WMoS₄ (Pmmn, orthorhombic) / HSE06+D3 / energy of formation -0.94 eV per atom
half-Heusler ZrCoBi (111), spin polarisation off / DFT (r2SCAN) (remark: may be polar) / surface energy 1.69 J/m²
AlAsO₄ (Cmmm, orthorhombic) / hybrid DFT (HSE06) / net moment 0.00 μB per atom
ScTiB₄ (Pmmm, orthorhombic), spin-orbit: if heavy / phonons alone in r²SCAN, at 300 K / phonon-limited resistivity at 300 K in r2SCAN, with any correction for spin-orbit coupling 8.64 μΩ cm / mean free path of electrons at 300 K in r2SCAN, with any correction for spin-orbit coupling 16.7 nm